Calculated properties

With DFT-PBEsol, we obtain for PbZn4Te5 (R3m) (remark: doubtful) an effective mass of electrons of 0.59 m₀.

With GFN1-xTB (tight binding), we obtain for 3R-MoSSe (R3m) (+1% biaxial strain parallel to (0001)) (remark: doubtful: it relaxed to a cell whose proportions differ from the given one's by over 8%) an effective mass of electrons of 0.86 m₀.